| Crystal | Space group | Case | Theory | Volume [Å^3/atom] |
|---|---|---|---|---|
| Zn₂Pb₂SeTe₃ | P3m1 | - | r2SCAN+rVV10 | 35.6 |
| BaMgAg₂Al intermetallic | I-4m2 | uniaxial [110] strain of +1% | PBEsol | 24.2 |